DFT results

When a C atom (bonded to O, and to Ga of the surface) of intact adsorbed CO on bare In0.5Ga0.5As(110) (coverage 0.69 per nm²) is calculated with r2SCAN+rVV10 (remark: the alloy is an ordered stand-in), the bond length C-O is 1.13 Å, the bond length C-Ga (to the surface) is 2.19 Å and the height above the adsorbate-free surface's top heavy atom is 1.1 Å.
When a C atom (bonded to O and 2 C) of intact adsorbed acetylacetone (enol) on hydroxylated (0001) surface of hexagonal La<sub>2</sub>O<sub>3</sub> with 10.0 OH groups per nm² (coverage 0.83 per nm²) is calculated with r2SCAN+rVV10 (remark: one of several forms of this termination; the surface is metastable, as it has a lower form; at best metastable, as a reacted form is lower; a bond of the surface opens), the bond length C-O is 1.31 Å, the shortest bond length C-C is 1.37 Å, the longest bond length C-C is 1.51 Å and the height above the adsorbate-free surface's top heavy atom is 1.3 Å.
When a C atom (bonded to O and 2 C, and to As of the surface) of intact adsorbed hexafluoroacetylacetone (enol) on bare GaAs(110) (coverage 0.74 per nm²) is calculated with r2SCAN+rVV10, the bond length C-O is 1.42 Å, the shortest bond length C-C is 1.49 Å, the longest bond length C-C is 1.53 Å, the bond length C-As (to the surface) is 2.05 Å and the height above the adsorbate-free surface's top heavy atom is 1.4 Å.
When a Si<sub>Al</sub>-C<sub>O</sub> pair in alpha-alumina (charge +2, C1 symmetry) is calculated with RPBE at r2SCAN's lattice, the bond length C-O (at the defect, 80-site cell, one k-point) is 1.574 Å and the mean distance from Si to 3 O neighbours (for the defect's Si, 80-site cell, one k-point) is 1.789 Å.
We ran r2SCAN+rVV10 on a C atom (in COS; bonded to O and S, and to O of the surface) of reacted COS (turned into CHO2S (with OH from the slab, on Hf)) on hydroxylated m-HfO<sub>2</sub>(-111) slab with 2.3 singly coordinated and 2.3 bridge-bonded OH groups per nm² of surface (coverage 0.76 per nm²) (remark: other products may be lower) and found that its bond length C-O is 1.25 Å, its bond length C-S is 1.71 Å, its bond length C-O (to the surface) is 1.33 Å and its height above the adsorbate-free surface's top heavy atom is 1.0 Å.